Calculated properties

rev-vdW-DF2//r2SCAN+rVV10 predicts that the reaction S-H* + InMe3 → S-InMe2* + CH4 (first ligand exchange) on Ge(100)-(2×1):SH,H with one SH and one H per dimer and the SH groups aligned along one side of the row (surface cell area 1.28 nm²) (remark: r2SCAN+rVV10 missed its lab check on barriers) has an E<sub>a</sub> (relative to the adsorbed state) of 0.59 eV, a saddle-point energy relative to the separated reactants of -0.03 eV, an E<sub>b</sub>,rev referenced to the adsorbed products of 2.13 eV and a maximum uphill energy along the full pathway through desorption, from any state to any later one of 0.59 eV.
ωB97M-V//r2SCAN+rVV10 gives the ligand transfer F* + SiF2Cl2 → Cl* + SiF3Cl, which hands Cl to a top Si atom (originally bonded to 3 O and 1 F) on F-covered α-cristobalite SiO<sub>2</sub>(101), 4.9 F per nm² (surface unit cell of 1.63 nm²) (remark: r2SCAN+rVV10 missed its lab check on barriers) an activation energy E<sub>a</sub>, referenced to the adsorbed state of 2.00 eV, a transition-state energy vs. reactants at infinite separation of 1.64 eV, a reverse barrier height referenced to the adsorbed products of 1.87 eV and an effective activation energy E<sub>a</sub>,eff (largest uphill climb from any state to a later one, desorption included) of 2.00 eV.